First-principles data

## bare TiN(100), (2,4-dimethylpentadienyl)(ethylcyclopentadienyl)ruthenium adsorbed on a full inhibitor layer of 3-hexyne (bound by hexyne → C6H9* + ½ H2; 2.8 per nm²), less one molecule per cell,, 1.78 nm² cell, gas at 10 Pa
transition-state theory on r2SCAN+rVV10 results
remark: not checked against measurements; its electronic state is in doubt; with estimated vibrations
log10 of the equilibrium site occupancy (fraction of sites) by the intact molecule at 250 °C, neglecting reactions: -6.2

## HfO2 (amorphous, bare surface), RuO4 adsorbed, 1.19 nm² cell, gas at 10 Pa
transition-state theory on HSE06-D3(BJ)//r2SCAN+rVV10 results
remark: not checked against measurements; one patch of a glass that a learned potential made
log10 of the equilibrium site occupancy (fraction of sites) by the intact molecule at 250 °C, neglecting reactions: -1.8

## bare ruthenium(0001), (tert-butylimido)tris(dimethylamido)tantalum adsorbed on a full inhibitor layer of (dimethylamino)trimethylsilane (bound by SiMe3(NMe2) → SiC5H14N* + ½ H2; 1.9 per nm²), less one molecule per cell,, 1.57 nm² cell, gas at 10 Pa
transition-state theory on r2SCAN+rVV10 results
remark: not checked against measurements; with estimated vibrations
log10 of the equilibrium site occupancy (fraction of sites) by the intact molecule at 250 °C, neglecting reactions: 0.0

## bare copper(111), Si2Cl6 adsorbed on a full inhibitor layer of butanethiol (bound by BuSH → C4H9S* + ½ H2; 6.1 per nm²), less one molecule per cell,, 1.48 nm² cell, gas at 10 Pa
transition-state theory on optB88-vdW//r2SCAN+rVV10 results
remark: not checked against measurements; with estimated vibrations
log10 of the equilibrium site occupancy (fraction of sites) by the intact molecule at 400 °C, neglecting reactions: -7.8

## OH-terminated amorphous SiO2 (4.1 OH nm⁻²), bis(acetylacetonato)dicarbonylruthenium adsorbed on a full inhibitor layer of bis(dimethylamino)dimethylsilane (bound by SiMe2(NMe2)2 + H* → SiC4H12N* + C2H7N; 2.1 per nm²), 1.45 nm² cell, gas at 10 Pa
transition-state theory on r2SCAN+rVV10 results
remark: not checked against measurements; one patch of a glass that a learned potential made; the slab has a lower form; with estimated vibrations
log10 of the equilibrium site occupancy (fraction of sites) by the intact molecule at 250 °C, neglecting reactions: -8.0

## OH-terminated amorphous TiO2 (4.1 OH nm⁻²), MoO2Cl2 adsorbed on a full inhibitor layer of trimethoxy(propyl)silane (bound by Si(nPr)(OMe)3 + H* → SiC5H13O2* + CH4O; 2.0 per nm²), 1.46 nm² cell, gas at 10 Pa
transition-state theory on optB88-vdW//r2SCAN+rVV10 results
remark: not checked against measurements; one patch of a glass that a learned potential made; with estimated vibrations
log10 of the equilibrium site occupancy (fraction of sites) by the intact molecule at 400 °C, neglecting reactions: -3.2

## bare Mo(110), MoCl5 adsorbed on a full inhibitor layer of methanesulfonic acid (bound by MeSO3H → CH3SO3* + ½ H2; 5.9 per nm²), less one molecule per cell,, 1.54 nm² cell, gas at 10 Pa
transition-state theory on rev-vdW-DF2//r2SCAN+rVV10 results
remark: not checked against measurements; each molecule is taken to wait as the bound ion; the adsorbed precursor is ionized, so this holds only at about one per cell; the reference layer relaxed to a lower form; with estimated vibrations
log10 of the equilibrium site occupancy (fraction of sites) by the intact molecule at 400 °C, neglecting reactions: 0.0

## non-crystalline Si3N4 with 4.3 surface NH2 and 4.3 surface NH per square nanometer, C6H6 adsorbed, 1.16 nm² cell, gas at 10 Pa
transition-state theory on rev-vdW-DF2//r2SCAN+rVV10 results
remark: not checked against measurements; one patch of a glass that a learned potential made; the slab has a lower form
log10 of the equilibrium site occupancy (fraction of sites) by the intact molecule at 250 °C, neglecting reactions: -7.2

## bare tungsten(110), MoOCl4 adsorbed on a full inhibitor layer of ethanol (bound by EtOH → C2H5O* + ½ H2; 6.7 per nm²), less one molecule per cell,, 1.48 nm² cell, gas at 10 Pa
transition-state theory on rev-vdW-DF2//r2SCAN+rVV10 results
remark: not checked against measurements; the inhibitors move aside, over an unknown barrier; the reference layer relaxed to a lower form; with estimated vibrations
log10 of the equilibrium site occupancy (fraction of sites) by the intact molecule at 400 °C, neglecting reactions: 0.0

## OH-terminated amorphous Al2O3 (7.2 OH nm⁻²), MoCl5 adsorbed on a full inhibitor layer of benzotriazole (bound by benzotriazole + OH* → C6H4N3* + H2O; 3.6 per nm²), 1.11 nm² cell, gas at 10 Pa
transition-state theory on HSE06-D3(BJ)//r2SCAN+rVV10 results
remark: not checked against measurements; one patch of a glass that a learned potential made; the slab has a lower form; with estimated vibrations
log10 of the equilibrium site occupancy (fraction of sites) by the intact molecule at 400 °C, neglecting reactions: -7.4

## amorphous MoO3 with 4.1 × 10¹⁴ OH/cm² (model of Mo native oxide), MoCl5 adsorbed on a full inhibitor layer of aniline (bound by aniline + OH* → C6H6N* + H2O; 2.7 per nm²), less one molecule per cell,, 1.46 nm² cell, gas at 10 Pa
transition-state theory on rev-vdW-DF2//r2SCAN+rVV10 results
remark: not checked against measurements; one patch of a glass that a learned potential made; with estimated vibrations
log10 of the equilibrium site occupancy (fraction of sites) by the intact molecule at 400 °C, neglecting reactions: -2.0

## AlN(0001) fully covered by NH2 and NH3 in a 3:1 ratio, one per top Al site, dimethylbis(methylcyclopentadienyl)hafnium adsorbed, 1.00 nm² cell, gas at 10 Pa
transition-state theory on r2SCAN+rVV10 results
remark: not checked against measurements; the polar slab has an unscreened field
log10 of the equilibrium site occupancy (fraction of sites) by the intact molecule at 250 °C, neglecting reactions: -7.3

## amorphous Si2N2O functionalized with NH2 at 1.7/nm², OH at 3.4/nm² and NH at 3.4/nm², MoO2Cl2 adsorbed on a full inhibitor layer of (dimethylamino)trimethylsilane (bound by SiMe3(NMe2) + H* → SiC3H9* + C2H7N; 2.5 per nm²), 1.18 nm² cell, gas at 10 Pa
transition-state theory on rev-vdW-DF2//r2SCAN+rVV10 results
remark: not checked against measurements; one patch of a glass that a learned potential made; the slab has a lower form; with estimated vibrations
log10 of the equilibrium site occupancy (fraction of sites) by the intact molecule at 400 °C, neglecting reactions: -10.6

## bare C54-TiSi2(001), Mo(CO)6 adsorbed, 1.57 nm² cell, gas at 10 Pa
transition-state theory on optB88-vdW//r2SCAN+rVV10 results
remark: not checked against measurements; includes a rearrangement of the surface; the adsorbed molecule has a nearly broken bond; the slab has a lower form
log10 of the equilibrium site occupancy (fraction of sites) by the intact molecule at 250 °C, neglecting reactions: 0.0

## bare Co(0001), H2O adsorbed on a full inhibitor layer of aniline (bound by aniline → C6H6N* + ½ H2; 2.0 per nm²), 1.47 nm² cell, gas at 10 Pa
transition-state theory on optB88-vdW//r2SCAN+rVV10 results
remark: r2SCAN+rVV10 missed its lab check on layers' densities and losses; includes a rearrangement of the surface
log10 of the equilibrium site occupancy (fraction of sites) by the intact molecule at 250 °C, neglecting reactions: -7.1

## Si(100)-(2×1), with one H on each dimer atom, dicarbonyl(methylcyclopentadienyl)(nitrosyl)molybdenum adsorbed, 1.18 nm² cell, gas at 10 Pa
transition-state theory on r2SCAN+rVV10 results
remark: not checked against measurements
log10 of the equilibrium site occupancy (fraction of sites) by the intact molecule at 250 °C, neglecting reactions: -9.1